DFT results

(101̄0) Sc₃Pt₂ surface in No. 164, t_film = 3.9 Å / r2SCAN / near-Fermi-level density of states (DOS, window half-width ≈ 0.2 eV) 1.182 states/eV per atom
MgPtAs in No. 216 / r2SCAN+SOC / near-Fermi-level density of states (DOS, window half-width ≈ 0.2 eV) 0.409 states/eV per atom / mean carrier speed at the Fermi energy 6.951 10⁵ m/s